With r²SCAN, we obtain for SrAu2AlSn (space group Imm2) a cell volume per atom of 23.4 Å^3/atom. With r²SCAN, we obtain for ordered Hf₀.₅Ti₁.₅MoPt (space group I4mm, No. 107) (+1.2% biaxial strain in the (110) plane) an out-of-plane strain normal to (110) of -1.260 %. With PET-OMat-S (machine-learned potential), we obtain for ZrTaWMo (space group Pm, No. 6) a lowest optical phonon frequency at Γ (imaginary shown as negative) of 112.6 1/cm. Calculations on AlPbTe3 (space group P-31m) with vdW-DF3-opt2 (remark: without LO-TO splitting) yield a highest-frequency Γ mode without LO–TO splitting of 243 1/cm. With r²SCAN, we obtain for NaCd₂InBr₆ (space group R3, No. 146) an electron band mass of 0.50 m_e. With r²SCAN, we obtain for Al₃NP₂ (space group P3m1, No. 156) (at 10 GPa) (remark: without LO-TO splitting) a highest-frequency Γ mode without LO–TO splitting of 742 1/cm. With AM05, we obtain for CaCu₂Zn₂B (space group P4/mmm, No. 123) a D(E) averaged from about 0.2 eV below to about 0.2 eV above EF of 0.258 states/eV per atom. Calculations on SrCaPt₂Mg (space group Imm2, No. 44) with HISS+SOC yield a D(E) averaged from about 0.2 eV below to about 0.2 eV above EF of 0.332 states/eV per atom. Calculations on ordered Si₀.₁₂₅Ge₀.₈₇₅ (space group P4̄m2, No. 115) (at 2 GPa) with HSE yield a theoretical E_gap of 0.91 eV. With HSE, we obtain for RbK₂TlCl₄ (space group P2/m, No. 10) (remark: without LO-TO splitting) a highest-frequency Γ mode without LO–TO splitting of 145 1/cm. With MACE-MPA-0 (machine-learned potential), we obtain for V4NiGa (space group Cmmm) (remark: doubtful: the cell is unstable against strain in DFT) a bulk modulus B of 148 GPa. With sX-LDA, we obtain for CaAuSb (space group P6₃mc, No. 186) a D(E) averaged from about 0.2 eV below to about 0.2 eV above EF of 0.044 states/eV per atom. Calculations on SrCu2Al (space group R-3m) with r²SCAN yield a ΔHf of -0.26 eV/atom. Calculations on MnFeNi₄ (space group Pmmm, No. 47) with r2SCAN+rVV10 yield a D(E) averaged from about 0.4 eV below to about 0.4 eV above EF of 0.780 states/eV per atom, a spin polarisation near the Fermi level of -54.38 % and a highest spin magnetic moment among all atomic sites of 3.613 Bohr magnetons. With DD-r2SCANH, we obtain for CaMg₃O₄ (space group Cmmm, No. 65) a theoretical E_gap of 7.58 eV. Calculations on LiGeP (space group P3m1, No. 156) with PET-MAD-S 1.6+D3(BJ) (machine-learned potential) yield a ΔHf of -0.36 eV/atom. Calculations on ScW₅ (space group Cmmm, No. 65) with HSE03+SOC yield a D(E) averaged from about 0.2 eV below to about 0.2 eV above EF of 0.478 states/eV per atom. Calculations on Sr₂AgMg (space group Amm2, No. 38) (on the lattice of Sr2AgZn) with r²SCAN yield a mean distance to the closest neighbouring atom of 3.075 angstrom and a mean distance between the magnesium site and the 2 closest atoms of 2.757 angstrom. Calculations on TiAgF₆ (space group P1̄, No. 2) (+1.5% biaxial strain in the (001) plane) with HSE yield a lowest optical phonon frequency at Γ (imaginary shown as negative) of 45.72 1/cm. With r²SCAN, we obtain for Sr₂MgP₂ (space group Cmc2₁, No. 36) a cell volume per atom of 27.0 Å^3/atom. With PBE0+SOC, we obtain for GaAl₆As₅Sb₂ (space group R3m, No. 160) a theoretical E_gap of 1.38 eV. With r²SCAN, we obtain for Pb₇Sn₃ (space group C2/m, No. 12) (+2% biaxial strain in the (001) plane, other dimensions held) (remark: without LO-TO splitting) a highest-frequency Γ mode without LO–TO splitting of 70 1/cm. Calculations on ordered AlP₀.₅As₀.₅ (space group P4̄m2, No. 115) (-1% biaxial strain in the (110) plane) with r2SCAN0 yield a theoretical min. direct gap of 2.957 eV. Calculations on MgZn₂PBr₃ (space group Pm, No. 6) with DD-RSH-CAM yield a theoretical min. direct gap of 3.835 eV.